HSE predicts that a (110) slab of NiBF5 [C2/c, #15] (F-terminated, with B, F and F beneath, from the bulk band edges) has an E_vac − E_VBM of 10.41 eV. HSE predicts that the (1-10) surface of LaBN2 [P-1] (ending in half a plane of N over B, from the bulk band edges) has an E_vac − E_VBM of 4.87 eV. HSE gives a (100) slab of AgTiO5As [C2/c, #15] (O-terminated, with O and AgTiOAs beneath, from the bulk band edges) an E_vac − E_VBM of 7.44 eV. r²SCAN predicts that a (001) slab of Pb3O3H2I2 [C2/m, #12] (I-terminated, with Pb beneath, from the bulk band edges) has an E_vac − E_VBM of 5.93 eV. HSE predicts that a (110) slab of Al2BiS4 [P4/nnc, #126] (terminated by half a layer of Bi, with S beneath, from the bulk band edges) has an E_vac − E_VBM of 5.94 eV. r²SCAN+U gives a (100) slab of schafarzikite-type NiSb2O4 (terminated by SbO2 (out of Sb2O2), with Sb (out of Sb2O2) and O beneath, from the bulk band edges) an E_vac − E_VBM of 6.81 eV. r²SCAN predicts that a (100) slab of CrYS3 [Pnma, #62] (terminated by 2 S, with Y beneath, from the bulk band edges) has an E_vac − E_VBM of 6.10 eV. r²SCAN gives a (001) slab of HfLa2O5 [Pnma, #62] (O-terminated, with La beneath, from the bulk band edges) an E_vac − E_VBM of 5.40 eV. r²SCAN+rVV10 predicts that a (103) slab of CdCuAgGeSe4 [I-4, #82] (Ag-terminated, with Se beneath, from the bulk band edges) has an E_vac − E_VBM of 5.18 eV. r²SCAN+rVV10 gives a (010) slab of InScZnSe3 [Cmcm, #63] (terminated by half a layer of In, with 2 Se beneath, from the bulk band edges) an E_vac − E_VBM of 4.48 eV. HSE predicts that a (100) slab of CsSb2F7 [C2/c, #15] (terminated by half a layer of F, with SbF beneath, from the bulk band edges) has an E_vac − E_VBM of 7.98 eV. r²SCAN+rVV10 predicts that a (100) slab of ordered AlSb0.25As0.75 [P-43m, #215] (terminated by half a layer of SbAs, with 2 Al beneath, from the bulk band edges) has an E_vac − E_VBM of 5.56 eV. r²SCAN predicts that a (100) slab of Cu7LaO12 [Im-3, #204] (terminated by half a layer of O, with LaCu3O4 beneath, from the bulk band edges) has an E_vac − E_VBM of 5.96 eV. HSE predicts that a (100) slab of ordered Ga0.25Al0.75Sb [P-43m, #215] (terminated by half a layer of GaAl, with 2 Sb beneath, from the bulk band edges) has an E_vac − E_VBM of 4.93 eV. HSE predicts that the (001) surface of MgZnSi2P4 [I-4] (ending in half a plane of P over MgSi, from the bulk band edges) has an E_vac − E_VBM of 6.18 eV. HSE gives a (110) slab of kesterite copper zinc germanium selenide (CuGeSe2-terminated, with CuZnSe2 beneath, from the bulk band edges) an E_vac − E_VBM of 5.34 eV. r²SCAN gives a (100) slab of MgSrAsF [P4/nmm, #129] (MgSrAsF-terminated, with MgSrAsF beneath, from the bulk band edges) an E_vac − E_VBM of 4.08 eV. HSE predicts that a (010) slab of AlScLa2S6 [P2_1/c, #14] (S-terminated, with S and La beneath, from the bulk band edges) has an E_vac − E_VBM of 6.65 eV. r²SCAN+U gives a (001) slab of Fe4O9P2 [P2_1/c, #14] (O-terminated, with half a layer of Fe2O6 and FeP beneath, from the bulk band edges) an E_vac − E_VBM of 5.93 eV. r²SCAN+U gives a (10-1) slab of MnBa2O3 [C2/c, #15] (BaMn-terminated, with BaO2 beneath, from the bulk band edges) an E_vac − E_VBM of 2.76 eV. HSE gives a (001) slab of Ga2Ge2O7 [P2_1/c, #14] (terminated by half a layer of O, with O beneath, from the bulk band edges) an E_vac − E_VBM of 9.91 eV. r²SCAN+rVV10 gives a (11-1) slab of InAgSeS [Cc, #9] (Ag-terminated, with S beneath, from the bulk band edges) an E_vac − E_VBM of 5.80 eV. HSE predicts that a (10-14) slab of VSiF6 [R-3, #148] (F-terminated, with F and VSiF2 beneath, from the bulk band edges) has an E_vac − E_VBM of 6.63 eV. HSE gives a (100) slab of CsOH·3H2O [P2_1/c, #14] (terminated by 2 H, with 2 O beneath, from the bulk band edges) an E_vac − E_VBM of 7.35 eV. r²SCAN+rVV10 gives a (001) slab of beryllium hypophosphite [P4_12_12, #92] (H-terminated, with P beneath, from the bulk band edges) an E_vac − E_VBM of 6.54 eV. HSE predicts that a (10-1) slab of SrBaSiS4 [P2_1/m, #11] (Sr-terminated, with S beneath, from the bulk band edges) has an E_vac − E_VBM of 5.08 eV. HSE predicts that a (032) slab of SnCuF6 [P-1, #2] (terminated by 3 F, with CuSn beneath, from the bulk band edges) has an E_vac − E_VBM of 10.34 eV. r²SCAN+rVV10 gives a (30-1) slab of SnY2Se4 [C2/m, #12] (terminated by 2 Se, with Y beneath, from the bulk band edges) an E_vac − E_VBM of 4.77 eV. r²SCAN+U predicts that a (001) slab of VTiInF6 [C2/c, #15] (terminated by half a layer of In, with 3 F beneath, from the bulk band edges) has an E_vac − E_VBM of 4.28 eV. r²SCAN predicts that a (10-10) slab of Sn6SiO8 [P6_3mc, #186] (Sn-terminated, with O beneath, from the bulk band edges) has an E_vac − E_VBM of 5.45 eV. HSE gives a (211) slab of PrNaTe2 [Fd-3m, #227] (terminated by half a layer of PrNaTe2, with PrNaTe2 beneath, from the bulk band edges) (remark: 4f levels left out) an E_vac − E_VBM of 5.12 eV. HSE gives a (001) slab of LaB2O4Cl [P-1, #2] (Cl-terminated, with La beneath, from the bulk band edges) an E_vac − E_VBM of 8.92 eV.